HSE06 run on zinc-blende InP [F-43m], Ge-on-P substitution (GeP), charge 0, spin 1/2, about C1 symmetry, nucleus: P with 4 In at 2.56 to 2.58 Å, 4.19 Å from the atom with the most spin (remark: sensitive to the k-mesh; the isotropic part lacks core polarization) finished: ³¹P A-tensor principal component of least magnitude = 6.50 MHz, ³¹P A-tensor principal component of second-largest magnitude = 8.50 MHz, ³¹P HFC A_zz (principal value of largest magnitude) = 90.0 MHz